Simulation summary

## Na2LiBiO4 (P-6m2)
r²SCAN results
remark: doubtful: it includes the strain energy of another functional's geometry
energy of formation: -1.2 eV/atom

## Sr2MnFeO6 (P4/mmm), biaxially strained by -1.6% in the (100) plane
GGA-PBEsol results
net moment: 0.7 μB/atom

## Au2AsPO8 (C2)
SCAN results
theoretical band gap: 2.2 eV

## HfZrNb2O8 (C222)
SCAN results
remark: doubtful: it includes the strain energy of another functional's geometry
energy of formation: -3.2 eV/atom

## TaW2S5Se, 2D slab
rSCAN results
density of states within about 0.2 eV of the Fermi level: 0.324 states/eV per atom

## Ge3Si5 (Amm2), biaxially strained by -1% in the (100) plane
GGA-PBEsol results
volume: 21 Å³/atom

## Ti3Mo3C5 (Cm)
DFT-LDA results
volume: 11 Å³/atom

## Ta2O5 (Pmmn), uniaxial strain ε = -1.5% along [010]
GGA-PBE results
lattice constant a: 3.897 Å
lattice constant b: 12.93 Å
lattice constant c: 3.917 Å
density: 7.434 g/cm³
mean distance to the nearest neighbour: 1.913 Å
shortest distance from Ta to its first shell of neighbours: 1.867 Å
expt.: unstrained Ta2O5 (phase not stated): density 8.2 g/cm³ (printed as specific gravity)